Calculated properties

WIr3 [Pm-3m, cubic], (111) facet, t_film = 8.9 Å by r2SCAN => average nearest-neighbor distance 2.612 angstrom, extent of the slab's atomic coordinates along the surface normal 6.628 angstrom, minimum interatomic distance 2.565 angstrom
HfTiAg2 [P4mm, tetragonal], (110) facet, t_film = 7.1 Å by r2SCAN => average nearest-neighbor distance 2.770 angstrom, extent of the slab's atomic coordinates along the surface normal 4.907 angstrom, minimum interatomic distance 2.643 angstrom
Nb6WMo5 [Immm, orthorhombic], (001) facet, t_film = 6.8 Å by r2SCAN => average nearest-neighbor distance 2.750 angstrom, extent of the slab's atomic coordinates along the surface normal 4.488 angstrom, minimum interatomic distance 2.737 angstrom
HfPo [P63/mmc, hexagonal], (10-10) facet, t_film = 12.8 Å by r2SCAN => average nearest-neighbor distance 3.014 angstrom, extent of the slab's atomic coordinates along the surface normal 13.36 angstrom, minimum interatomic distance 3.007 angstrom
Hf4Zr2CN5 [C2/m, monoclinic], (010) facet, t_film = 9.6 Å by r2SCAN => average nearest-neighbor distance 2.209 angstrom, extent of the slab's atomic coordinates along the surface normal 7.938 angstrom, minimum interatomic distance 2.166 angstrom
Ta4Ru [I4/m, tetragonal], (100) facet, t_film = 3.6 Å by r2SCAN => average nearest-neighbor distance 2.650 angstrom, extent of the slab's atomic coordinates along the surface normal 2.237 angstrom, minimum interatomic distance 2.605 angstrom
KZrF5 [Immm, orthorhombic], (001) facet, t_film = 9.1 Å by HSE06 => average nearest-neighbor distance 2.068 angstrom, extent of the slab's atomic coordinates along the surface normal 8.627 angstrom, minimum interatomic distance 1.916 angstrom
Rh2Ni3, (001) thin film, approx. thickness: 13 Å, orientation: {110} (parent cubic basis), substitution: Pt for outermost Ni by PBEsol => average nearest-neighbor distance 2.544 angstrom, geometric thickness (center to center of the outermost atoms) 11.93 angstrom, shortest interatomic distance between a substituted site and the remainder of the film 2.620 angstrom
La4N2O3 [C2/m, monoclinic], (010) facet, t_film = 3.7 Å by HSE06 => average nearest-neighbor distance 2.181 angstrom, extent of the slab's atomic coordinates along the surface normal 1.707 angstrom, minimum interatomic distance 2.163 angstrom
Hf2Al [I4/mcm], (100) surface, 13.5 Å film by r2SCAN => average nearest-neighbor distance 2.754 angstrom, extent of the slab's atomic coordinates along the surface normal 11.58 angstrom, minimum interatomic distance 2.621 angstrom
SrGeTeO6 [P312, trigonal], (11-20) facet, t_film = 7.6 Å by HSE06 => average nearest-neighbor distance 1.899 angstrom, extent of the slab's atomic coordinates along the surface normal 7.193 angstrom, minimum interatomic distance 1.680 angstrom
Sc2PtPdGa4 [Amm2, orthorhombic], (010) facet, t_film = 6.3 Å by r2SCAN => average nearest-neighbor distance 2.606 angstrom, extent of the slab's atomic coordinates along the surface normal 4.491 angstrom, minimum interatomic distance 2.514 angstrom